Calculated properties

| crystal | space group | system | theory | remark | result |
|---|---|---|---|---|---|
| BaAg2InSn | Imm2 | - | r2SCAN+SOC | - | formation enthalpy -0.38 eV/atom |
| ordered Ga0.75Al0.25P0.5As0.5 | Pmm2 | - | DFT (r2SCAN) | - | formation enthalpy -0.53 eV/atom |
| Pt3Se8 | R-3 | - | MACE-MPA-0 (machine-learned potential) | - | V/N 21.4 Å³ per atom |
| Ta4Nb3W | P4/mmm | - | r2SCAN+rVV10 | - | D(E) averaged from about 0.2 eV below to about 0.2 eV above EF 1.222 states/eV per atom |
| Cu3Ni3Sn2 | Fmmm | biaxially strained by +1.5% in the (100) plane | hybrid DFT (HSE06) | - | theoretical VBM–CBM gap 0.00 eV |
| CdAl4Sb4Se | R3m | - | hybrid DFT (HSE06) | - | V/N 29.3 Å³ per atom |
| ScNb2Si | P4/mmm | - | DFT (r2SCAN) | - | D(E) averaged from about 0.2 eV below to about 0.2 eV above EF 0.778 states/eV per atom; orientationally averaged unscreened plasma frequency 4.588 eV; ωp (basal plane) 4.902 eV; ħω_p,c 3.884 eV; product of resistivity and electron mean free path, averaged over directions 10.50 10⁻¹⁶ Ω m²; in-plane ρλ product 9.338 10⁻¹⁶ Ω m² |
| Ca6AgAuIn4 | I4/mmm | - | PET-OMat-S (machine-learned potential) | doubtful: it relaxed to a cell whose proportions differ from the given one's by over 8%; without LO-TO splitting | highest-frequency Γ mode without LO–TO splitting 191 1/cm |
| ordered Mo1.5W1.5Pt | R32 | - | DFT (PBEsol) | doubtful | D(E) averaged from about 0.2 eV below to about 0.2 eV above EF 0.968 states/eV per atom |
| Pt6Ge2S | P-62m | - | MS2 | doubtful: it includes the strain energy of another functional's geometry | formation enthalpy -0.10 eV/atom |
| Al2WO6 | P-31m | biaxially strained by -2.4% in the (0001) plane | hybrid DFT (HSE06) | - | theoretical direct band gap 4.435 eV |
| SrHfAu2 | P4/mmm | - | HISS | - | V/N 23.3 Å³ per atom |